Within HSE06, hydrogen interstitial (H_i) in amorphous In2O3 (EF at the CBM, referenced to ½H2) (remark: a learned potential made the glass; not checked against measurements) is found to have a sample-to-sample standard deviation of E_form at the most favourable site, charge state +1 of 0.10 eV and a sample-to-sample spread (1σ) in the formation energy at the most stable site for charge -1, taking only the hydride form for charge -1 of 0.25 eV.